Computed values

compound, symmetry, functional, result
Co6Nb5Ti, Immm, r²SCAN, closest Ti–Co contact distance 2.62 Å; closest Nb–Co contact distance 2.64 Å
TiScSr2O6, C2/m, r²SCAN, closest Ti–O contact distance 1.95 Å; closest Sc–O contact distance 2.07 Å; closest Sr–O contact distance 2.61 Å
Sn3Pd4, I4/mmm, r²SCAN, closest Pd–Sn contact distance 2.73 Å
Y3Co4Si4, Immm, r²SCAN, closest Co–Si contact distance 2.27 Å; closest Y–Co contact distance 2.99 Å; closest Y–Si contact distance 2.99 Å
NH4FrF2, Pnma, r²SCAN, closest N–H contact distance 1.03 Å; closest H–F contact distance 1.59 Å; closest Fr–F contact distance 3.10 Å
RuNbTa6, I4/mmm, r²SCAN, closest Ta–Nb contact distance 2.79 Å; closest Ta–Ru contact distance 2.79 Å; shortest Ta–Ta distance 2.83 Å
RbAuSe2S, C2/c, r2SCAN+rVV10, closest Se–S contact distance 2.27 Å; closest Au–Se contact distance 2.42 Å; closest Rb–Se contact distance 3.39 Å
RhGaMgO4, Imma, r²SCAN, closest Ga–O contact distance 1.84 Å; closest Mg–O contact distance 2.04 Å; closest Rh–O contact distance 2.05 Å
PtOsZr2Sb2, I-42d, r²SCAN, closest Os–Sb contact distance 2.72 Å; closest Zr–Os contact distance 2.75 Å; closest Zr–Pt contact distance 2.76 Å
Au2YO4, C2/c, r²SCAN, closest Au–O contact distance 2.01 Å; closest Y–O contact distance 2.36 Å
Cr4Rh7Pt, P-1, r²SCAN, shortest Rh–Rh distance 2.60 Å; closest Cr–Rh contact distance 2.62 Å; closest Rh–Pt contact distance 2.68 Å
CdTbRbTe3, Cmcm, r2SCAN+rVV10, closest Cd–Te contact distance 2.79 Å; closest Tb–Te contact distance 3.12 Å; closest Rb–Te contact distance 3.66 Å